optB88-vdW on rev-vdW-DF2 geometries gives an ordered monolayer of the alcohol C10H5F17O (R-OH → RO* + ½ H2, R = 1H,1H,2H,2H-perfluorodecyl) on Cu(100) (clean surface) (Γ = 2.25 molecules nm⁻², 1/cell) (remark: this kind of calculation missed its lab check; such changes were mostly too negative; noisy by about 0.05 eV) a change in work function on coating of -0.50 eV. rev-vdW-DF2 gives an ordered monolayer of the carboxylic acid C3H6O2 (R-COOH → RCOO* + ½ H2, R = ethyl) on Rh(111) (clean surface) (Γ = 5.36 molecules nm⁻², 1/cell) (remark: this kind of calculation missed its lab check; such changes were mostly too negative) a change in work function on coating of -1.71 eV. r²SCAN+rVV10 on rev-vdW-DF2 geometries predicts that an ordered monolayer of the alcohol C10H5F17O (R-OH → RO* + ½ H2, R = 1H,1H,2H,2H-perfluorodecyl) on bare Ta(110) (3.26 molecules per nm², 1 per cell) (remark: this kind of calculation missed its lab check; such changes were mostly too negative) has a change in work function on coating of -0.13 eV.